Computed values

formula, symmetry, case, method, calculated E_g [eV]
HfZrTi2Te8, P2/m, -0.75% uniaxial strain along [100], r2SCAN+D3(BJ), 0.00
Fe11Si, Cmmm, -, DFT-r2SCAN, 0.00